Mo(110)-(2×1)-O (θ = 1/2, 3-fold hollow sites), surface Mo atom (bonded to O and 10 Mo, and to F of the adsorbate; 1.1 Å below the adsorbate-free surface's top heavy atom; one of 4 alike) beside reacted MoF6 (split into F4Mo (on Mo and O) and 2 × F (on Mo)), adsorption density 0.89 nm⁻²; r²SCAN+rVV10 (remark: other products may be lower); Mo-O bond distance 2.05 Å; shortest Mo-Mo bond distance 2.57 Å; longest Mo–Mo bond length 3.29 Å; interatomic distance of the Mo-F bond (substrate to adsorbate) 2.22 Å
TiN(111) covered by 2/3 ML O + 1/3 ML OH, both on the N sites that continue the bulk lattice, Mo atom (bonded to O and 4 Cl) of intact adsorbed MoOCl4, adsorption density 1.08 nm⁻²; r²SCAN+rVV10 (remark: an idealized termination; a bond of the surface opens); Mo-O bond distance 1.87 Å; shortest Mo–Cl bond length 2.27 Å; d_max(Mo–Cl) 2.61 Å; vertical distance above the highest heavy atom of the adsorbate-free surface 3.5 Å
am-HfO2 with a surface OH concentration of 6.7 per nm², Mo atom (bonded to O and 4 Cl, and to O of the surface) of intact adsorbed MoOCl4, adsorption density 0.84 nm⁻²; r²SCAN+rVV10 (remark: one small patch, and a learned potential made the glass; at best metastable, as a reacted form is lower; a bond of the surface opens); Mo-O bond distance 1.68 Å; shortest Mo–Cl bond length 2.28 Å; d_max(Mo–Cl) 2.62 Å; Mo(adsorbate)-O(surface) bond distance 1.84 Å; vertical distance above the highest heavy atom of the adsorbate-free surface 0.1 Å